Simulation summary

Q: What does HSE06 hybrid DFT give for YNi$_2$Al (P4/mmm, #123)?
A: The electronic DOS in a window of about ±0.2 eV centered on the Fermi energy is 0.421 states/eV per atom and the mean carrier speed at the Fermi energy is 6.079 10⁵ m/s.

Q: What does DFT (PBEsol) give for ordered Ta$_{0.75}$Nb$_{0.25}$W (Cmmm, #65)?
A: The electronic DOS in a window of about ±0.2 eV centered on the Fermi energy is 0.732 states/eV per atom, the shear modulus (VRH average) is 73.76 GPa, the Hill Young's modulus E$_H$ is 202.2 GPa, the Poisson's ratio from the Hill-averaged bulk and shear moduli is 0.370, the longitudinal sound velocity v$_l$ (polycrystalline) is 4.556 km s⁻¹ and the v$_t$ (polycrystal) is 2.067 km s⁻¹.

Q: What does HSE06 hybrid DFT give for TiCr$_5$ (C2/m, #12) ((010) in-plane biaxial strain of -1.6%)?
A: The electronic DOS in a window of about ±0.2 eV centered on the Fermi energy is 0.458 states/eV per atom, the strain energy E$_s$ is 6.164 meV per atom and the mean biaxial stress (tension positive) is -5.773 GPa.

Q: What does DFT (PBEsol) give for HfRu4Pt (F-43m)?
A: The electronic DOS in a window of about ±0.2 eV centered on the Fermi energy is 1.551 states/eV per atom.